{"formula": "Sc10Sb3Te3", "sg": "P-62m", "case": "Cl substituting for Te, 1 in 6", "xc": "OFR2", "energy of substitution [eV]": 0.98}
{"formula": "Zr3CrSe6", "sg": "R-3, No. 148", "case": "Hf substituting for Zr (site 2 of 2), 1/9 substitution", "xc": "r2SCAN", "cell parameter a [Å]": 6.495, "lattice parameter c [Å]": 19.14, "doped-site bond distance d_avg, averaged over the 6 nearest neighbours [Å]": 2.689, "atomic volume change ΔΩ/Ω0 [%]": -0.058}
{"formula": "Zr3Nb2TaGe4", "sg": "P2/m, No. 10", "xc": "r2SCAN", "theoretical density [g/cm^3]": 8.631, "mean nearest-neighbour distance [Å]": 2.658, "cell parameter a [Å]": 6.995, "b lattice parameter [Å]": 3.652, "lattice parameter c [Å]": 7.012, "conventional unit-cell parameter β [degrees]": 90.55}
{"formula": "Ge8Ru2AsP7", "sg": "P1", "case": "middle pair", "xc": "HISS", "calculated maximum gap around the Fermi energy [eV]": 2.328, "calculated gap between the highest occupied and lowest unoccupied levels [eV]": 2.328}
{"formula": "Ga6AlAs7", "sg": "R3, No. 146", "case": "neutral vacant As site (site 3 of 3), 42-site supercell", "xc": "WC", "remark": "doubtful", "net spin magnetization integrated over the cell [Bohr magnetons]": 0.003, "maximum atom-resolved spin moment [Bohr magnetons]": 0.000}
{"formula": "MgHgPbSiP4", "sg": "I-4, No. 82", "xc": "PBEsol", "elastic stiffness c33 [GPa]": 93.08, "elastic stiffness c44 [GPa]": 37.41, "maximum zone-centre phonon frequency ω_max of the modelled cell [1/cm]": 455.8, "ΔE_mix vs. I-4 MgHgSi2P4 and I-4 MgHgPb2P4 [meV/atom]": 3.143, "Poisson's ratio (Voigt–Reuss–Hill average)": 0.310, "longitudinal sound speed in the polycrystalline material [km s⁻¹]": 4.483}
{"formula": "Zr2Rh2InGa", "sg": "Amm2", "xc": "HSE06", "calculated energy gap [eV]": 0.00}
{"formula": "RuCo2Al3", "sg": "P4/mmm, No. 123", "xc": "HSE06", "electronic density of states near the Fermi level (within about 0.4 eV) [states/eV per atom]": 0.227}